DFT results

r2SCAN meta-GGA gives monoclinic Nd2 Pb1 Pd1 (P21/m) (remark: 4f moments left out; the magnetic order is undecided) a net moment of 0.10 μB/atom. r2SCAN meta-GGA predicts that hexagonal Cu1 Fe1 Ga1 (P63/mmc) has an energy of formation of -0.04 eV/atom. r2SCAN meta-GGA predicts that orthorhombic As1 Fe1 Mn1 (Cmc21) has an energy of formation of -0.10 eV/atom. HSE06 hybrid DFT gives monoclinic Cu3 O4 Si1 (C2) a calculated band gap of 1.36 eV. r²SCAN+rVV10 predicts that monoclinic Mg2 Sc2 Se5 (C2/m) has an energy of formation of -1.74 eV/atom. r2SCAN meta-GGA gives Ba3MoS6 (P63/mmc) a density of 3.81 g/cm³, an energy above competing phases of 297 meV/atom, a cohesive energy of 4.42 eV/atom and a states at Fermi level of 0.11 per eV per atom. r²SCAN+U gives trigonal Fe5 O11 Os1 Sr1 (P-3m1) a shear modulus of 69 GPa and a Young's modulus of 182 GPa. the relaxation of a second structure type (r²SCAN) predicts that tetragonal I2 Sr1 (P42/mnm) has a calculated change of the functional's gap to the fluorite form of -0.69 eV and a change of volume to the fluorite form of -12.0 %.